1. NaSi [P3m1]: PET-MAD-S 1.6 (machine-learned potential) (remark: doubtful: it includes the strain energy of another functional's geometry) ΔHf 0.01 eV atom⁻¹
2. Se6Sn2Ti [C2/m]: rVV10 softest optical mode frequency at q = 0 (negative if unstable) -93.02 1/cm
3. AlIrRuTa [R3m]: N12 ΔHf -0.65 eV atom⁻¹
4. B1 MgSe: DFT-HSE06 (remark: doubtful: it includes the strain energy of another functional's geometry) total energy per atom referenced to the zinc-blende (B3) structure 13.52 meV atom⁻¹
5. Ni2PdSc3 [P4/mmm]: DFT-PBEsol density of states within about 0.2 eV of the Fermi energy 0.607 states/eV per atom, isotropic shear modulus μ (Hill approximation) 44.10 GPa, modulus of elasticity (Hill average) 118.0 GPa, elastic constant C11 168.6 GPa, elastic constant C12 91.00 GPa, elastic constant C13 100.7 GPa
6. ordered MgS0.25Se0.25Te0.5 [Amm2]: DFT-r2SCAN average volume per atom 28.8 A^3/atom
7. CPb2 [I-4m2]: PET-OMat-S (machine-learned potential) (remark: without LO-TO splitting) highest phonon wavenumber at q = 0 (without LO–TO splitting) 493 1/cm
8. N2TaW [Cmc21]: DFT-r2SCAN electron-phonon coupling strength λ 0.962, conduction-electron mean free path at 300 K 3.090 nm
9. CP4Sn2 [Aea2]: vdW-DF2 (remark: doubtful: the gap is so narrow that the bands may be crossed or inverted) calculated direct band gap 0.522 eV
10. AgNiP [P-6m2]: DFT-r2SCAN softest optical mode frequency at q = 0 (negative if unstable) 100.2 1/cm
11. BaO6Sc2Sn [R3]: DFT-r2SCAN softest optical mode frequency at q = 0 (negative if unstable) 106.7 1/cm, average electronic part of the relative permittivity 4.263, n_avg (long-wavelength limit, mean over directions) 2.065, signed birefringence (nε − nω) -0.073
12. CaRaSe2 [R-3m]: vdW-DF-cx average volume per atom 31.7 A^3/atom
13. CuNa2S4Sb [I-42m]: AM05 calculated bandgap 0.86 eV
14. Hf2MoN [Immm]: DFT-PBEsol softest optical mode frequency at q = 0 (negative if unstable) 121.0 1/cm
15. B2NP [I-42d]: DFT-r2SCAN cell length a 4.115 Å, unit-cell parameter c 8.123 Å, D_calc 3.216 g cm⁻³, average nearest-neighbour interatomic distance 1.715 Å, minimum first-shell distance around B 1.644 Å, longest B–neighbour distance in the first coordination sphere 1.644 Å
16. AuBa4Mg2PdSn4 [Imm2]: DFT-r2SCAN D_calc 5.695 g cm⁻³, average nearest-neighbour interatomic distance 3.037 Å, cell length a 4.797 Å, cell length b 20.11 Å, unit-cell parameter c 8.318 Å, mean distance between the palladium site and the 3 closest atoms 2.720 Å
17. cristobalite-type NOP [I212121], (010)-plane biaxial strain: -2%: SCAN calculated bandgap 5.63 eV
18. AgLaSnSr [F-43m]: DFT-r2SCAN ΔHf -0.60 eV atom⁻¹
19. YSc2InN [P4/mmm]: DFT-PBEsol density of states within about 0.4 eV of the Fermi energy 0.471 states/eV per atom
20. GaHf3Rh6Zn2 [Immm], pressure: 5 GPa: DFT-r2SCAN longest Zn–neighbour distance in the first coordination sphere 2.685 Å, (V − V0)/V0 -2.319 %
21. S3Y2 [P-3m1]: DFT (LDA) softest optical mode frequency at q = 0 (negative if unstable) 95.43 1/cm
22. Hg2Mg2Se3Te [P-4m2], -0.8% biaxial strain in the (100) plane: DFT-HSE06 average volume per atom 29.0 A^3/atom
23. AgScY2 [P4mm], lattice parameters set to Y2ScZn values: HSEsol density of states within about 0.2 eV of the Fermi energy 1.185 states/eV per atom, mean magnitude of the group velocity on the Fermi surface 2.730 10⁵ m/s
24. Na2AgPO4 [I-42m]: DFT-r2SCAN calculated bandgap 2.12 eV
25. Al3GaSi2O10 [Pnn2]: HISS (remark: doubtful: it includes the strain energy of another functional's geometry) energy relative to the composition-weighted average of Al2SiO5 and Ga2SiO5 in their Pnnm forms 3.362 meV atom⁻¹
26. AgF6I [Fm-3m]: SCAN average volume per atom 20.8 A^3/atom
27. NaAlAsH [P63mc]: PET-OMat-S (machine-learned potential) K0 35 GPa
28. CsKPdBr4 [I-4m2]: DFT-HSE06 calculated bandgap 2.90 eV
29. InO4V-V: DFT-r2SCAN softest optical mode frequency at q = 0 (negative if unstable) 92.88 1/cm
30. Ni6TaV [Cmmm]: DFT-HSE06 K0 240 GPa
31. Cd4MgSe6Zn [P3m1]: DFT (LDA) average volume per atom 26.3 A^3/atom
32. CoLaMnP2 [I-4m2]: PBEsol+DMFT largest lasting magnetic moment of any d shell in the paramagnetic regime 0.308 Bohr magnetons, largest instantaneous d-shell moment m_inst 1.909 Bohr magnetons, quasiparticle mass enhancement 1/Z 1.257